| compound | system | method | remark | result |
|---|---|---|---|---|
| decomposition of adsorbed Ni(CO)4 to adsorbed Ni(CO)3 and CO over Al/Ni-terminated NiAl(110) with 22.4 preadsorbed nickel atoms per square nanometer | periodic surface cell of 0.94 square nanometres | optB88-vdW//rev-vdW-DF2 | the same calculation in rev-vdW-DF2 missed its lab check on clean surfaces' barriers; the surface itself rearranges; an adsorbed state may be short-lived; it may split as it lands | activation energy from the adsorbed reactant 0.46 eV |
| the reaction Al(C2H5)I* → Al(C2H5)* + I* on Al-terminated θ-CuAl2(001) | - | RPBE//rev-vdW-DF2 | the saddle has no imaginary mode on a rigid slab | activation energy from the adsorbed reactant 0.23 eV |
| dissociation of adsorbed BH2OC(CH3)(CHC(CH3)(O)) into acac* and BH2* on Co(0001) | acac: acetylacetonate | r2SCAN+rVV10//rev-vdW-DF2 | the same calculation in rev-vdW-DF2 missed its lab check | activation energy from the adsorbed reactant 0.87 eV; transition-state energy relative to the gas-phase reactant -1.03 eV |
| *CH3CCHC(CH2)O → *CH3CCHCCH2 + *O on the Co/Si-terminated CoSi(100) facet | - | r2SCAN+rVV10//rev-vdW-DF2 | the same calculation in rev-vdW-DF2 missed its lab check; the slab's lower magnetic state isn't used | activation energy from the adsorbed reactant 0.83 eV |
| the reaction CH3NH2* → CH2NH2* + H* on Co/Si-terminated CoSi2(110) | - | rev-vdW-DF2 | this method missed its lab check | activation energy from the adsorbed reactant 1.16 eV; transition-state energy relative to the gas-phase reactant -0.05 eV |
| reaction Ru(dmbd)(CO)2* → Ru(CO)2* + dmbd* on Ru(10-11) | dmbd: 2,3-dimethylbutadiene | RPBE//rev-vdW-DF2 | DFT didn't follow the whole path | activation energy from the adsorbed reactant 1.39 eV |
| surface reaction SiBrN(CH3)2(ad) → N(CH3)2(ad) + SiBr(ad) on Si-terminated MoSi2(10-11) (hexagonal phase) | - | rev-vdW-DF2 | this method missed its lab check; the saddle has no imaginary mode on a rigid slab; the surface itself rearranges | activation energy from the adsorbed reactant 0.46 eV |
| aluminum–ligand bond scission Al(N(CH3)2)(C2H5)* → Al(C2H5)* + N(CH3)2* on Al/Sc-terminated Al3Sc(111) | - | rev-vdW-DF2 | this method missed its lab check; the saddle has no imaginary mode on a rigid slab | activation energy from the adsorbed reactant 0.72 eV |
| the reaction NbCp(CO)2* → NbCp(CO)* + CO* on Si-terminated NbSi2(10-12) | - | RPBE//rev-vdW-DF2 | the surface itself rearranges | activation energy from the adsorbed reactant 0.51 eV |
| reaction Ti(NH2)CpCl2* → Ti(NH2)CpCl* + Cl* on N/Ti-terminated TiN(100) | - | optB88-vdW//rev-vdW-DF2 | the same calculation in rev-vdW-DF2 missed its lab check | activation energy from the adsorbed reactant 0.15 eV |
| HCOO(a) → HCO(a) + O(a) on the Mo(111) facet | - | r2SCAN+rVV10//rev-vdW-DF2 | the same calculation in rev-vdW-DF2 missed its lab check | activation energy from the adsorbed reactant 0.85 eV |
| dissociation of adsorbed Al(N(CH3)2)(Me-amd) into Al(N(CH3)2)* and Me-amd* on Al/Co-terminated CoAl(110) | Me-amd: N,N'-dimethylacetamidinate | rev-vdW-DF2 | this method missed its lab check | activation energy from the adsorbed reactant 0.59 eV |
| *AlH(CH3) → *Al(CH3) + *H on the Al/Rh-terminated RhAl(110) facet | - | RPBE//rev-vdW-DF2 | a bond is so stretched that an adsorbate may be little more than its pieces | activation energy from the adsorbed reactant 0.03 eV |
| elementary step CH3N(CH)CH* + * → CH3NCH* + CH* on Ni(111) | - | rev-vdW-DF2 | this method missed its lab check | activation energy from the adsorbed reactant 0.61 eV |
| CHCHCHC* dissociation to CHCHC* + CH* on Mo3Si(110)-Si | - | optB88-vdW//rev-vdW-DF2 | the same calculation in rev-vdW-DF2 missed its lab check | activation energy from the adsorbed reactant 1.42 eV |
| elementary step Mo(OH)Cl* → MoCl* + OH* on the Mo/N termination of β-Mo2N(001) | - | r2SCAN+rVV10//rev-vdW-DF2 | the same calculation in rev-vdW-DF2 missed its lab check | activation energy from the adsorbed reactant 1.14 eV |
| the reaction HCl* → Cl* + H* on Si-terminated PtSi(011) (axes b < a < c) | - | r2SCAN+rVV10//rev-vdW-DF2 | the same calculation in rev-vdW-DF2 missed its lab check | activation energy from the adsorbed reactant 0.11 eV; transition-state energy relative to the gas-phase reactant -0.15 eV |
| the reaction CH3C(CH2)NH2* → CH3C(CH)NH2* + H* on Rh(111) | - | rev-vdW-DF2 | this method missed its lab check | activation energy from the adsorbed reactant 0.35 eV; transition-state energy relative to the gas-phase reactant -1.54 eV |
| CH2CO(ads) → CH2C(ads) + O(ads) on Si-terminated IrSi(011) (axes b < a < c) | - | rev-vdW-DF2 | this method missed its lab check | activation energy from the adsorbed reactant 1.50 eV; transition-state energy relative to the gas-phase reactant -0.57 eV |
| *CH3CH2CHC → *CH3CHCHC + *H on the Ni/Si-terminated NiSi(111) facet | - | RPBE//rev-vdW-DF2 | - | activation energy from the adsorbed reactant 1.23 eV |
| surface decomposition of CH3F* to CH3* + F* on the Si termination of tetragonal-phase WSi2(112) | - | rev-vdW-DF2 | this method missed its lab check | activation energy from the adsorbed reactant 0.46 eV; transition-state energy relative to the gas-phase reactant 0.24 eV |
| SiHCl* -> SiH* + Cl* on δ-Ni2Si(100) with Ni termination, in the b < a < c setting | - | r2SCAN+rVV10//rev-vdW-DF2 | the same calculation in rev-vdW-DF2 missed its lab check | activation energy from the adsorbed reactant 0.27 eV |
| the reaction cyclo[CCH(O)CH2CH2CHCHCH2CH2]* → cyclo[CCH(O)CH2CH2CCHCH2CH2]* + H* on Ir(111) | - | RPBE//rev-vdW-DF2 | - | activation energy from the adsorbed reactant 0.06 eV |
| Si2H6* dissociation to 2 SiH3* on the Si termination of NiSi2(111) | - | rev-vdW-DF2 | this method missed its lab check; a lower path, on which other bonds change too, may exist | activation energy from the adsorbed reactant 0.83 eV; transition-state energy relative to the gas-phase reactant 0.47 eV |